reaction N2H4* + F* → NH2NH* + HF* on Ir(111) precovered with 11.6 F per nm², 1.03 nm² cell
functional: optB88-vdW//rev-vdW-DF2
remark: the same calculation in rev-vdW-DF2 missed its lab check on clean surfaces' barriers
energy of the transition state less that on the clean surface, both relative to the gas: -1.75 eV

amorphous Ga2O3, hydroxyl's H at interstitial H (charge -1; with two electrons trapped on metals)
functional: LAK on r2SCAN geometries
remark: such values missed their lab check, which had only other elements; a learned potential made the glass; most sites include a lasting rearrangement of the glass; most sites are probably less stable than at charge +1
size of the quadrupole coupling C_Q of ²H (mean over 16 sites): 0.232 MHz
size of the quadrupole coupling C_Q of ²H (lowest of 16 sites): 0.112 MHz
size of the quadrupole coupling C_Q of ²H (highest of 16 sites): 0.308 MHz
scatter (1σ) of the size of the quadrupole coupling C_Q of ²H (over 16 sites): 0.054 MHz

H2O2 on Mo(110) precovered with 0.5 ML O in threefold hollow sites, (2×1) cell, coverage 0.89 per nm², intact
functional: r2SCAN+rVV10
remark: at best metastable, as a reacted form is lower in r2SCAN+rVV10
shortest bond from adsorbate O to surface Mo: 2.37 Å
shortest hydrogen bond (O-H···O, from the adsorbate's H to the acceptor): 2.17 Å
largest change in O-O bond length on adsorption: 0.019 Å
largest change in O-H bond length on adsorption: 0.014 Å

ZnInGaO4 (R3m), substitutional magnesium impurity at the zinc site, ordered model, neutral, 1e20 defects/cm³, averaged over directions
functional: HSE06 (partly with r2SCAN force constants) + T-matrix and Boltzmann transport
remark: the same calculation in r2SCAN missed its lab check; the real, disordered material conducts heat much less well; probably a little high, from the phonon mesh
reduction of the lattice thermal conductivity at 300 K: 5.4 %
added thermal resistivity at 300 K: 2.2 m K/kW

a rearranged form of bare monoclinic HfO2(001), after adsorbing 5.7 HCl per nm², 1.05 nm² cell
functional: r2SCAN+rVV10
remark: a rebuilt layer, which a real surface needn't reach; from a provisional projection
mean ICOHP of the intact back bonds to O before the modification (surface Hf bonded to 1 Cl of the added atoms): -5.20 eV
mean ICOHP of the intact back bonds to O after the modification (surface Hf bonded to 1 Cl of the added atoms): -4.76 eV

β-Si3N4(0001) with 6.0 NH2 and 6.0 NH per nm², surface N atom (bonded to 2 H and 2 Si; donating 2 H bonds to N; 1.4 Å below the adsorbate-free surface's top heavy atom) beside the adsorbed product of the step N-WF5* + NH3 → N-WF4(NH2)* + HF (earlier: WF6 binds at N-H and loses F as HF), coverage 0.67 per nm²
functional: r2SCAN on r2SCAN+rVV10 geometries
remark: the product may have lower forms
Bader charge of N (ground state): -1.82 e
Bader charge of N (with the core hole, counting its charge): -1.55 e

Ga atom inserted into amorphous Si3N4, mean over cells' lowest sites
functional: PBEsol on r2SCAN geometries
remark: not checked against measurements; a learned potential made the glass; the guest binds to a flaw of the glass in some cells
transition level above valence band (+3/+1): 0.59 eV

wurtzite ZnO:Y with 8.33% cation-site substitution and 4.17% of cation sites vacant for charge compensation, stress-free, one quasi-random Zn42Y4O48 cell, single domain
functional: DFT-LDA
remark: the same calculation in r2SCAN+rVV10 missed its lab check; uncertain, as one strain is very soft
piezoelectric constant d31: -8.6 pm/V
piezoelectric constant d15: -19.2 pm/V